Computed values

[RPBE//r²SCAN+rVV10] TiN(111), with a full layer of O in the places of the next N, and H on one O in three, carrying the product of Ru(chd)(CO)3 → Ru(chd)(CO)2* + CO, reaction Ru(chd)(CO)2* + H2 → RuH(CO)2(chd·H)* (and then RuC8H10O2 leaves to the gas), slab cell with a surface area of 0.93 nm² (remark: not checked against measurements; a higher saddle may lie on the way; an unconfirmed saddle): surface reaction barrier starting from the adsorbed state = 0.11 eV, saddle-point energy relative to the isolated reactants = 0.11 eV